First-principles data

Nb<sub>2</sub>WS<sub>4</sub>Se<sub>2</sub>, substitutional Sb on the Se site in a sheet, site fraction 1/8 | LDA (remark: doubtful) | work function 6.1 eV
Ta5Ti2C7 in R-3m | r²SCAN | energy of formation -0.8 eV per atom
Nb4Ir5Zn in P4/mmm, (101) surface, 8.5 Å film | PBEsol | work function 4.3 eV
HfPtZn intermetallic in #189 | r²SCAN | lattice constant a 7.154 Å | lattice constant c 3.459 Å
Nb2PtAl3 in R-3m | PBEsol | calculated band gap 0.0 eV
Ti3Cr2Si3 in P63/mcm | PBEsol | density of states within about 0.4 eV of the Fermi level 0.779 states/eV per atom
W<sub>5</sub>Mo<sub>3</sub> intermetallic in #155, (10-10) face, 10.2 Å thin film | r2SCAN+SOC | density of states within about 0.2 eV of the Fermi level 0.762 states/eV per atom
Bi<sub>6</sub>Se<sub>2</sub>S<sub>4</sub>Te<sub>3</sub> in #8 | PET-OMat-S+D3(BJ) (machine-learned potential) | shear modulus (Hill average) 14.30 GPa | Young's modulus (Hill average) 36.53 GPa | highest zone-centre vibration of the computed cell 219.8 cm⁻¹ | energy of mixing from Bi2Se2Te and Bi2S2Te in the R-3m structure -0.613 meV/atom | Poisson's ratio (Hill average) 0.277
indium gallium phosphide (InGa<sub>4</sub>P<sub>5</sub>) in #160, (11-20) face, 3.9 Å thin film | PBEsol | calculated smallest direct gap 1.955 eV
Nb<sub>2</sub>GaC (niobium gallium carbide) in #166, neutral Nb monovacancy, calculated in a cell of 28 atoms | HSE06 | density of states within about 0.4 eV of the Fermi level 0.328 states/eV per atom
titanium ruthenium boride (Ti<sub>2</sub>RuB<sub>2</sub>) in #127, (100) face, 5.8 Å thin film | HISS | density of states within about 0.2 eV of the Fermi level 0.380 states/eV per atom
cesium copper antimonide (Cs<sub>5</sub>CuSb<sub>2</sub>) in #166 | PBEsol | volume 42 Å³ per atom
Sb<sub>2</sub>Te<sub>3</sub>Se<sub>2</sub> in #8 | r2SCAN+D3(BJ) | shear modulus (Hill average) 8.26 GPa | Young's modulus (Hill average) 20.13 GPa | highest zone-centre vibration of the computed cell 220.3 cm⁻¹ | Poisson's ratio (Hill average) 0.219 | longitudinal speed of sound in a polycrystal 2.094 km/s | transverse speed of sound in a polycrystal 1.256 km/s
manganese cobalt phosphide (MnCoP<sub>6</sub>) in #12, neutral Mn monovacancy, calculated in a cell of 32 atoms | HISS | density of states within about 0.4 eV of the Fermi level 0.116 states/eV per atom | spin polarisation near the Fermi level -13.76 % | net spin moment of the cell 8.215 μB | largest spin moment on one atom 3.464 μB
Fe4Al3 in I4/mmm | PBEsol | elastic constant C13 124.5 GPa | elastic constant C33 189.5 GPa | elastic constant C44 118.7 GPa | largest spin moment on one atom 2.108 μB | Poisson's ratio (Hill average) 0.279 | longitudinal speed of sound in a polycrystal 6.152 km/s
V<sub>8</sub>Cr intermetallic in #139, (100) face, 17.7 Å thin film | HSE03 | calculated band gap 0.0 eV